{"formula": "loss of one H atom from adsorbed CH3OH to the Ru(10-15) surface, leaving CH2OH* and H*, at a CO precoverage of 8.9 per nm²", "case": "slab area 1.35 × 10⁻¹⁴ cm² per cell", "xc": "r2SCAN+rVV10//rev-vdW-DF2", "remark": "the same calculation in rev-vdW-DF2 missed its lab check on clean surfaces' barriers; the barrier may be too high, as the path starts above the reactants' lowest state; the layer rearranges into a higher form than its reference, and a lower one may exist; the search may have missed a lower arrangement of the layer; any barrier to entering the layer is left out", "saddle-point energy with respect to the gaseous reactant [eV]": -0.49}
{"formula": "the reaction Mo(CH2CHCH2)Cp(CO)2* → Mo(cyclo[CCHCHCHCH])(CH2CHCH2)(CO)2* + H* on Mo(321) precovered with 1.8 CH2CHCH2 per nm²", "case": "1.67 nm² cell", "xc": "RPBE//rev-vdW-DF2", "remark": "the layer rearranges into a higher form than its reference, and a lower one may exist; the search may have missed a lower arrangement of the layer", "saddle-point energy with respect to the gaseous reactant [eV]": -0.22, "ΔE_a,app (covered − clean), with gas-phase reference states [eV]": 1.15}